Simulation summary

| compound | symmetry | case | functional | remark | result |
|---|---|---|---|---|---|
| ordered Mg0.25Cd0.5Zn0.25Se | #38 | -2.4% uniaxial strain along [100] | GGA-PBEsol | doubtful | orientationally averaged electronic relative permittivity εr,∞ 6.988; long-wavelength index of refraction (isotropic average) 2.643 |
| Cd4S3Se | P3m1 | at 4 GPa | GGA-PBE | doubtful | orientationally averaged electronic relative permittivity εr,∞ 6.355 |
| ordered W0.5Mo0.5S2 | #187 | - | LDA | - | orientationally averaged electronic relative permittivity εr,∞ 12.33 |
| C2SiTi | #156 | +2% biaxial strain in the (0001) plane, other dimensions held | GGA-PBE | doubtful | orientationally averaged electronic relative permittivity εr,∞ 13.62 |
| 2H-CuGaO2 | - | +2% biaxial strain in the (0001) plane, other dimensions held | GGA-PBE | doubtful | orientationally averaged electronic relative permittivity εr,∞ 5.763; long-wavelength index of refraction (isotropic average) 2.401 |
| KNbO6Sb2 | #99 | - | PBE+D3(BJ) | doubtful | orientationally averaged electronic relative permittivity εr,∞ 5.711; long-wavelength index of refraction (isotropic average) 2.390 |
| AsMgNa | #129 | +1.5% uniaxial strain along [001], other dimensions held | GGA-PBE | doubtful | orientationally averaged electronic relative permittivity εr,∞ 8.745 |
| Hf4S7Se | P3m1 | -2.25% biaxial strain in the (0001) plane, other dimensions held | PBE+D3(BJ) | doubtful | orientationally averaged electronic relative permittivity εr,∞ 10.69; long-wavelength index of refraction (isotropic average) 3.269 |